Ta2Ni2AlIn (space group P-4m2) by r2SCAN (remark: doubtful) -> mean electron mass 0.28 electron masses
ScAlN2 (space group C2/m) by r2SCAN -> mean electron mass 0.38 electron masses
C10H10Au2Cl2N2O2 (space group P-1, triclinic) by LDA (remark: doubtful) -> mean electron mass 3.29 electron masses
RbAg2AuSe2 (space group C2/m) by PBEsol -> mean electron mass 0.34 electron masses
SrHOF (space group P63mc, hexagonal) by r2SCAN -> mean electron mass 0.50 electron masses
Ge6H14O5 (space group C2, monoclinic), at 3 GPa by rVV10 -> mean electron mass 0.78 electron masses
Hf2Sn3S4Se6 (space group P3m1, trigonal), -0.75% biaxial strain in the (0001) plane by TASK -> mean electron mass 0.50 electron masses
bismuth tungsten oxide (space group C2/m, monoclinic), -1.5% uniaxial strain along [010] by r2SCAN (remark: doubtful) -> mean electron mass 1.13 electron masses